{"compound": "polar orthorhombic (Pca21) HfO2 with Y on 9.38% of the cation sites and V on 9.38% of the cation sites", "system": "stress-free, one quasi-random Hf26Y3V3O64 cell", "method": "r2SCAN+rVV10", "Y effective coordination number": 6.6, "mean bond length around Y [Å]": 2.262, "Hf effective coordination number": 6.3, "mean bond length around Hf [Å]": 2.115, "V effective coordination number": 4.7, "mean bond length around V [Å]": 1.835}
{"compound": "Y-doped antipolar orthorhombic Pbca Hf0.5Zr0.5O2 with 12.5% Y on the cation sites and 3.12% charge-compensating O vacancies on the O sites", "system": "clamped to the polar phase's (111) plane at -2% biaxial strain, in its own lowest orientation, one quasi-random Hf14Zr14Y4O62 cell", "method": "r2SCAN+rVV10", "Y effective coordination number": 6.8, "mean bond length around Y [Å]": 2.274, "Hf effective coordination number": 6.6, "mean bond length around Hf [Å]": 2.116, "Zr effective coordination number": 6.6, "mean bond length around Zr [Å]": 2.129}
{"compound": "Hf0.5Zr0.5O2:Y,F (P21/c monoclinic) with 3.12% cation-site Y and 1.56% anion-site F", "system": "stress-free, one quasi-random Zr16Hf15YO63F cell", "method": "r2SCAN+rVV10", "Y effective coordination number": 6.9, "mean bond length around Y [Å]": 2.241, "Hf effective coordination number": 6.7, "mean bond length around Hf [Å]": 2.128, "Zr effective coordination number": 6.7, "mean bond length around Zr [Å]": 2.141}
{"compound": "Y-doped antipolar orthorhombic Pbca HfO2 with 6.25% Y on the cation sites and 1.56% charge-compensating O vacancies on the O sites", "system": "clamped to the polar phase's (001) plane at -1% biaxial strain, in its own lowest orientation, one quasi-random Hf30Y2O63 cell", "method": "r2SCAN+rVV10", "Y effective coordination number": 6.9, "mean bond length around Y [Å]": 2.275, "Hf effective coordination number": 6.7, "mean bond length around Hf [Å]": 2.120, "O effective coordination number": 3.4, "mean bond length around O [Å]": 2.125}